[PBE] zinc-blende BP (F-43m), neutral B vacancy, 54-atom cell: mean radial displacement of the defect's first coordination shell (positive outward) = 0.013 angstrom, maximum host-atom displacement Δr_max = 0.013 angstrom
[AM05] titanium monosilicide, (010)-oriented film, about 7 Å thick, with aluminum in place of the outermost silicon: electronic density of states near the Fermi level (within about 0.2 eV) = 0.908 states/eV per atom
[rev-vdW-DF2] ordered W0.5Mo0.5Te2 (P-6m2), substitutional Se impurity at the Te site (next to 3 Mo), 1 in every 16 substituted: calculated largest energy gap near the Fermi level = 0.735 eV, calculated highest occupied to lowest unoccupied eigenvalue gap = 0.735 eV
[SevenNet-0+D3(BJ) (machine-learned potential)] corundum-type indium oxide, (0001) slab, d_slab = 7.3 Å: specific surface energy = 1.2 J/m2